First-principles data

At the r2SCAN+rVV10 with HSE06 band edges level, Cs<sub>2</sub>TeCl<sub>6</sub>(111) covered by BaF<sub>2</sub>(111) shows a valence band offset E<sub>v</sub>(BaF<sub>2</sub>) − E<sub>v</sub>(Cs<sub>2</sub>TeCl<sub>6</sub>) of -2.50 eV and a conduction band offset E<sub>c</sub>(BaF<sub>2</sub>) − E<sub>c</sub>(Cs<sub>2</sub>TeCl<sub>6</sub>) of 3.15 eV.
According to r2SCAN+rVV10 with HSE06 band edges, RbLuSe<sub>2</sub>(0001) covered by CsBr(110), coincidence cell 2 has a valence band offset E<sub>v</sub>(CsBr) − E<sub>v</sub>(RbLuSe<sub>2</sub>) of -2.55 eV and a conduction band offset E<sub>c</sub>(CsBr) − E<sub>c</sub>(RbLuSe<sub>2</sub>) of 0.357 eV.
At the r2SCAN+rVV10 with HSE06 band edges level, Ca<sub>3</sub>PN(110) covered by NaF(100) shows a valence band offset E<sub>v</sub>(NaF) − E<sub>v</sub>(Ca<sub>3</sub>PN) of -6.96 eV and a conduction band offset E<sub>c</sub>(NaF) − E<sub>c</sub>(Ca<sub>3</sub>PN) of 0.255 eV.
At the r2SCAN+rVV10 with HSE06 band edges level, Si(110) covered by SnO(001), coincidence cell 3 shows a valence band offset E<sub>v</sub>(SnO) − E<sub>v</sub>(Si) of 0.278 eV and a conduction band offset E<sub>c</sub>(SnO) − E<sub>c</sub>(Si) of -0.595 eV.
At the r2SCAN+rVV10 with HSE06 band edges level, LaScO<sub>3</sub>(001) covered by BaZnF<sub>4</sub>(010) shows a valence band offset E<sub>v</sub>(BaZnF<sub>4</sub>) − E<sub>v</sub>(LaScO<sub>3</sub>) of -2.67 eV and a conduction band offset E<sub>c</sub>(BaZnF<sub>4</sub>) − E<sub>c</sub>(LaScO<sub>3</sub>) of -1.34 eV.
At the r2SCAN+rVV10 with HSE06 band edges level, Sb<sub>2</sub>Te<sub>3</sub>(0001) covered by MgCl<sub>2</sub>(0001) shows a valence band offset E<sub>v</sub>(MgCl<sub>2</sub>) − E<sub>v</sub>(Sb<sub>2</sub>Te<sub>3</sub>) of -4.22 eV and a conduction band offset E<sub>c</sub>(MgCl<sub>2</sub>) − E<sub>c</sub>(Sb<sub>2</sub>Te<sub>3</sub>) of 2.57 eV.
At the r2SCAN+rVV10 with HSE06 band edges level, rhombohedral InSe(0001) covered by ScAlN<sub>2</sub>(010) [wurtzite (10-10)] shows a valence band offset E<sub>v</sub>(ScAlN<sub>2</sub>) − E<sub>v</sub>(InSe) of 0.384 eV and a conduction band offset E<sub>c</sub>(ScAlN<sub>2</sub>) − E<sub>c</sub>(InSe) of 3.47 eV.
At the r2SCAN+rVV10 with HSE06 band edges level, hexagonal GaN(11-20) covered by Cs<sub>2</sub>HgO<sub>2</sub>(110) shows a valence band offset E<sub>v</sub>(Cs<sub>2</sub>HgO<sub>2</sub>) − E<sub>v</sub>(GaN) of -0.299 eV and a conduction band offset E<sub>c</sub>(Cs<sub>2</sub>HgO<sub>2</sub>) − E<sub>c</sub>(GaN) of -0.0904 eV.
At the r2SCAN+rVV10 with HSE06 band edges level, Fm-3m NaCl(100) on Pna21 ZnCl2(100), fit 2 shows a valence band offset E<sub>v</sub>(NaCl) − E<sub>v</sub>(ZnCl<sub>2</sub>) of -0.196 eV and a conduction band offset E<sub>c</sub>(NaCl) − E<sub>c</sub>(ZnCl<sub>2</sub>) of 0.923 eV.
According to r2SCAN+rVV10 with HSE06 band edges, CdTe(110) covered by hexagonal CdS(11-20) has a valence band offset E<sub>v</sub>(CdS) − E<sub>v</sub>(CdTe) of -1.01 eV and a conduction band offset E<sub>c</sub>(CdS) − E<sub>c</sub>(CdTe) of -0.112 eV. Experiment gives the interface of CdTe with CdS a valence band offset of 0.94 eV (in size) and a conduction band offset of 0.03 eV (CdTe's edge is the higher, approximate, actual solar-cell interface).
At the r2SCAN+rVV10 with HSE06 band edges level, Pn-3m Cu2O(111) on R-3m Ba3As2O8(0001) shows a valence band offset E<sub>v</sub>(Cu<sub>2</sub>O) − E<sub>v</sub>(Ba<sub>3</sub>As<sub>2</sub>O<sub>8</sub>) of 2.96 eV and a conduction band offset E<sub>c</sub>(Cu<sub>2</sub>O) − E<sub>c</sub>(Ba<sub>3</sub>As<sub>2</sub>O<sub>8</sub>) of -1.36 eV.
At the r2SCAN+rVV10 with HSE06 band edges level, SrMnO<sub>3</sub>(100) covered by SrTiO<sub>3</sub>(100) shows a valence band offset E<sub>v</sub>(SrTiO<sub>3</sub>) − E<sub>v</sub>(SrMnO<sub>3</sub>) of -0.188 eV and a conduction band offset E<sub>c</sub>(SrTiO<sub>3</sub>) − E<sub>c</sub>(SrMnO<sub>3</sub>) of 1.20 eV.
According to r2SCAN+rVV10 with HSE06 band edges, I-4 ZnGa2Se4(100) on F-43m AlP(100) has a valence band offset E<sub>v</sub>(ZnGa<sub>2</sub>Se<sub>4</sub>) − E<sub>v</sub>(AlP) of 0.316 eV and a conduction band offset E<sub>c</sub>(ZnGa<sub>2</sub>Se<sub>4</sub>) − E<sub>c</sub>(AlP) of 0.479 eV.
At the r2SCAN+rVV10 with HSE06 band edges level, CaCN<sub>2</sub>(01-12) covered by Y<sub>2</sub>O<sub>3</sub>(110) shows a valence band offset E<sub>v</sub>(Y<sub>2</sub>O<sub>3</sub>) − E<sub>v</sub>(CaCN<sub>2</sub>) of -1.58 eV and a conduction band offset E<sub>c</sub>(Y<sub>2</sub>O<sub>3</sub>) − E<sub>c</sub>(CaCN<sub>2</sub>) of -0.753 eV.
According to r2SCAN+rVV10 with HSE06 band edges, cubic ZnS(110) covered by ZnF<sub>2</sub>(110) has a valence band offset E<sub>v</sub>(ZnF<sub>2</sub>) − E<sub>v</sub>(ZnS) of -3.17 eV and a conduction band offset E<sub>c</sub>(ZnF<sub>2</sub>) − E<sub>c</sub>(ZnS) of -0.418 eV.
According to r2SCAN+rVV10 with HSE06 band edges, MgSe<sub>2</sub>(100) covered by ZnSe<sub>2</sub>(100) has a valence band offset E<sub>v</sub>(ZnSe<sub>2</sub>) − E<sub>v</sub>(MgSe<sub>2</sub>) of 0.828 eV and a conduction band offset E<sub>c</sub>(ZnSe<sub>2</sub>) − E<sub>c</sub>(MgSe<sub>2</sub>) of -0.185 eV.
According to r2SCAN+rVV10 with HSE06 band edges, Si(110) covered by hexagonal MoS<sub>2</sub>(0001), coincidence cell 4 has a valence band offset E<sub>v</sub>(MoS<sub>2</sub>) − E<sub>v</sub>(Si) of -0.0103 eV and a conduction band offset E<sub>c</sub>(MoS<sub>2</sub>) − E<sub>c</sub>(Si) of 0.320 eV.
According to r2SCAN+rVV10 with HSE06 band edges, Bi<sub>2</sub>GeTe<sub>4</sub>(0001) covered by Bi<sub>2</sub>Te<sub>2</sub>Se(0001) has a valence band offset E<sub>v</sub>(Bi<sub>2</sub>Te<sub>2</sub>Se) − E<sub>v</sub>(Bi<sub>2</sub>GeTe<sub>4</sub>) of -0.243 eV and a conduction band offset E<sub>c</sub>(Bi<sub>2</sub>Te<sub>2</sub>Se) − E<sub>c</sub>(Bi<sub>2</sub>GeTe<sub>4</sub>) of -0.290 eV.
According to r2SCAN+rVV10 with HSE06 band edges, Fm-3m CdF2(111) on P63/m Si3N4(0001) has a valence band offset E<sub>v</sub>(CdF<sub>2</sub>) − E<sub>v</sub>(Si<sub>3</sub>N<sub>4</sub>) of -3.71 eV and a conduction band offset E<sub>c</sub>(CdF<sub>2</sub>) − E<sub>c</sub>(Si<sub>3</sub>N<sub>4</sub>) of -4.28 eV.
According to r2SCAN+rVV10 with HSE06 band edges, Cs<sub>2</sub>HgO<sub>2</sub>(001) covered by LiF(100), coincidence cell 2 has a valence band offset E<sub>v</sub>(LiF) − E<sub>v</sub>(Cs<sub>2</sub>HgO<sub>2</sub>) of -5.35 eV and a conduction band offset E<sub>c</sub>(LiF) − E<sub>c</sub>(Cs<sub>2</sub>HgO<sub>2</sub>) of 3.09 eV.
According to r2SCAN+rVV10 with HSE06 band edges, Pnma SrSnO3(010) on F-43m BeTe(100), fit 2 has a valence band offset E<sub>v</sub>(SrSnO<sub>3</sub>) − E<sub>v</sub>(BeTe) of -3.20 eV and a conduction band offset E<sub>c</sub>(SrSnO<sub>3</sub>) − E<sub>c</sub>(BeTe) of -2.01 eV.
At the r2SCAN+rVV10 with HSE06 band edges level, InP(100) covered by RbMnF<sub>3</sub>(100) shows a valence band offset E<sub>v</sub>(RbMnF<sub>3</sub>) − E<sub>v</sub>(InP) of -0.849 eV and a conduction band offset E<sub>c</sub>(RbMnF<sub>3</sub>) − E<sub>c</sub>(InP) of 3.25 eV.
At the r2SCAN+rVV10 with HSE06 band edges level, CaF<sub>2</sub>(111) covered by LiF(100) shows a valence band offset E<sub>v</sub>(LiF) − E<sub>v</sub>(CaF<sub>2</sub>) of 0.0784 eV and a conduction band offset E<sub>c</sub>(LiF) − E<sub>c</sub>(CaF<sub>2</sub>) of 2.43 eV.
According to r2SCAN+rVV10 with HSE06 band edges, TeO<sub>3</sub>(01-12) covered by CaF<sub>2</sub>(110), coincidence cell 3 has a valence band offset E<sub>v</sub>(CaF<sub>2</sub>) − E<sub>v</sub>(TeO<sub>3</sub>) of 1.57 eV and a conduction band offset E<sub>c</sub>(CaF<sub>2</sub>) − E<sub>c</sub>(TeO<sub>3</sub>) of 7.92 eV.